Calculated properties

Within GGA-PBEsol, KAuH2 (R-3m) is found to have a min. optical phonon freq. at Γ (imag. as negative) of 87.74 1/cm, an ε_∞ (isotropic average) of 3.278, a zero-frequency electronic refractive index (directional average) of 1.810 and a refractive index difference n_e − n_o of 0.045.

Within GGA-PBEsol, tetragonal Ba2CaAu (#123) is found to have a bulk elastic modulus of 20 GPa.

trigonal KGeSb (#156) was studied in PET-MAD-S 1.6+D3(BJ) (machine-learned potential), where its bulk elastic modulus equals 30 GPa.

Sn5GeSi3C3 (Cm) was studied in r²SCAN, where its mean atomic volume equals 20.5 Å³/atom.

orthorhombic Hf2ZrMoN4 (#47) was studied in GGA-PBEsol, where its Debye temperature (elastic) equals 497.0 K.

tetragonal KRbGa2Te4 (#97) was studied in LDA, where its aggregate compressional wave velocity V_P equals 2.903 km/s, its S-wave velocity of the polycrystalline material equals 1.677 km/s and its Debye temperature (elastic) equals 176.9 K.

Within optB88-vdW, tetragonal Ba2Fe2OS2F2 (#139) is found to have a theoretical VBM–CBM gap of 0.00 eV.

Within GGA-PBEsol, trigonal RuCo2Ag (#156) (at 6 gigapascals) is found to have a DOS near E_F (about ±0.2 eV) of 0.887 states/eV per atom, a mean Fermi speed of 3.307 10⁵ m/s, a spin polarization near the Fermi level of -3.81 % and a highest spin magnetic moment among all atomic sites of 1.696 μB.